Compound  Symmetry  System  Theory  Remark  Result
Sc2HfCu  P4/mmm  (110) surface, 8.9 Å film  LDA  -  N(E) within ~0.2 eV of EF 1.113 states/eV per atom
Sc5Ag4Al(110) surface  P4/mmm  9.6-Å-thick slab  HSE12  -  N(E) within ~0.2 eV of EF 0.572 states/eV per atom
SnMoSe3Te  Pm  ultrathin sheet, number of layers: 2  r2SCAN+rVV10  -  N(E) within ~0.2 eV of EF 0.406 states/eV per atom
HfMoN  P4/nmm  -  HSE06  -  N(E) within ~0.2 eV of EF 0.278 states/eV per atom
Sr2CoOsO6  I4/m  -  SOGGA  -  N(E) within ~0.2 eV of EF 0.837 states/eV per atom; DOS spin polarization near EF 18.19 %; largest local spin magnetic moment μ_spin 2.611 μ_B
V4WIr5(101) surface  P4/mmm  10.8-Å-thick slab  PBEsol  doubtful: the cells may differ in a second way, such as a distortion that only some of them made, so their differences needn't come from the stated change  N(E) within ~0.2 eV of EF 0.960 states/eV per atom
Au3In5Sb(010) surface  Imm2  13.9-Å-thick slab  PBEsol  doubtful  N(E) within ~0.2 eV of EF 0.438 states/eV per atom
TaCoNi2  -  slab cut parallel to the (100) plane, thickness ~7 Å, Ru replacing the outermost Co atoms  r2SCAN  -  N(E) within ~0.2 eV of EF 0.952 states/eV per atom
HfZr4C4N(110) surface  I4/mmm  9.3-Å-thick slab  PBEsol  -  N(E) within ~0.2 eV of EF 0.166 states/eV per atom
Ti2WSi2(101) surface  P4/mbm  10.6-Å-thick slab  r2SCAN+SOC  -  N(E) within ~0.2 eV of EF 0.494 states/eV per atom
CeRuAsO(101) surface  P4/nmm  10.8-Å-thick slab  PBEsol+SOC  -  N(E) within ~0.2 eV of EF 1.624 states/eV per atom; largest local spin magnetic moment μ_spin 0.522 μ_B; maximum absolute local orbital moment 0.727 μ_B
YHg3(0001) surface  P6_3/mmc  9.7-Å-thick slab  TM  doubtful  N(E) within ~0.2 eV of EF 0.774 states/eV per atom